Compound & Symmetry & System & Functional & Remark & Result & lab value \\
\hline
hcp zinc metal & - & +2% [0001] uniaxial strain & PBE+D3(BJ) & doubtful & average band velocity magnitude at EF 14.58 10⁵ m/s; E(ε) − E(0) 2.867 meV atom⁻¹ & - \\
Heusler Co2MnSi & - & - & r2SCAN & - & average band velocity magnitude at EF 5.672 10⁵ m/s; largest single-site spin moment (m_max) 3.080 μ_B & ordered moment 3.6 μB (L21, for Mn) \\
Al1 Sn1 & No. 156 & - & PBEsol & doubtful & average band velocity magnitude at EF 10.09 10⁵ m/s & - \\
Ba1 Sc2 Zr1 & No. 187 & in the BaY2Zr lattice & PBE & doubtful & average band velocity magnitude at EF 1.956 10⁵ m/s & - \\
TaNbC & P3m1 & - & PBEsol & doubtful & average band velocity magnitude at EF 3.071 10⁵ m/s & - \\
ordered TiSi0.5Ge0.5 & No. 12 & -1% equibiaxial strain in (001) & revPBE & doubtful & average band velocity magnitude at EF 3.729 10⁵ m/s & - \\
Cu3 Ru1 & No. 65 & - & PBEsol & - & average band velocity magnitude at EF 4.922 10⁵ m/s & - \\
Al2 Cu1 & No. 164 & +2% equibiaxial strain in (0001) & LDA & doubtful & average band velocity magnitude at EF 10.03 10⁵ m/s; E(ε) − E(0) 6.598 meV atom⁻¹ & - \\
dhcp palladium & - & +3% equibiaxial strain in (0001) & r2SCAN & doubtful & average band velocity magnitude at EF 2.123 10⁵ m/s & - \\
Ag1 As3 & No. 221 & - & PBEsol & doubtful & average band velocity magnitude at EF 6.378 10⁵ m/s & - \\
ordered W0.5Mo0.5N & No. 156 & - & PBEsol & doubtful & average band velocity magnitude at EF 3.526 10⁵ m/s & - \\
Co1 Ni1 Si1 Sn1 & No. 99 & -0.5% equibiaxial strain in (001) & PBE & - & average band velocity magnitude at EF 3.193 10⁵ m/s & - \\